When N_O in low-density a-InGaZnO4 (5.24 g/cm³) (O site, d(O–Zn) = 2.02, 2.04 Å and d(O–In) = 2.22, 2.23 Å in the defect-free cell, EF = E_CBM, chemical potentials from ½N2 and ½O2) is calculated with DD-PBE0 (remark: a learned potential made the glass; not checked against measurements, and a related check on crystals missed; one site in one model; includes a lasting rearrangement of the glass), the formation energy of the defect in the +1 charge state is 6.39 eV.
When a chromium-for-silicon substitution in α-quartz SiO2 in P3221, no. 154 (q = +1, S = 1/2, approximately C2 symmetry) is calculated with DD-PBE0 on HSE06 geometries, the total chromium spin population is 1.01 electrons, the total oxygen spin population is -0.02 electrons and the total silicon spin population is 0.01 electrons.